Q: What does r2SCAN+rVV10 give for orthorhombic BiY₃Te₂ (space group Immm)?
A: The computed band gap is 0.00 eV.